* m-zirconium oxide, Ba_Zr defect, charge -1, spin 1/2, about C1 symmetry, nucleus: Zr with 7 O at 1.99 to 2.36 Å, 2.29 Å from the atom with the most spin: PBEsol on HSE06 geometries (remark: this charge is never the stable one; the isotropic part lacks core polarization) ⁹¹Zr anisotropic hyperfine coupling constant b (A∥ = a + 2b) -0.22 MHz
* m-hafnium dioxide, nearest-neighbor Zr_Hf–Zr_Hf pair, charge -1, spin 1/2, about C1 symmetry, nucleus: Zr with 7 O at 2.09 to 2.30 Å, part of the defect and with the most spin: DD-PBE0 on HSE06 geometries (remark: hardly checked against measurements for such a metal; the orbital term is left out, and may be large; the isotropic part lacks core polarization) ⁹¹Zr anisotropic hyperfine coupling constant b (A∥ = a + 2b) -10.5 MHz